{"compound": "ordered BaMg2Sb0.5As0.5Bi", "space_group": "Cm", "method": "r2SCANh", "remark": "doubtful: it includes the strain energy of another functional's geometry", "E_mix (ref. BaMg2SbBi and BaMg2AsBi, both P3m1) [meV/atom]": 3.586}